DD-PBE0 on HSE06 geometries run on monoclinic hafnia (#14), S_O–C_O, charge -1, spin 1/2, on the O site with 4 Hf at a mean 2.20 Å and the O site with 3 Hf at a mean 2.08 Å, about C1 symmetry, nucleus: S with 4 Hf at 2.37 to 3.02 Å, 1 C at 2.39 Å and 1 O at 2.70 Å, part of the defect, 2.39 Å from the atom with the most spin (remark: this charge is never the stable one; the sign means little, as η is near 1) finished: ³³S NQCC = 12.2 MHz